Q: What does HSEsol give for a sheet of SbGaSe2S (two layers, parallel, Se over Se) (remark: doubtful: it includes the strain energy of another functional's geometry)?
A: The bilayer E_bind per unit area is 0.079 J/m^2.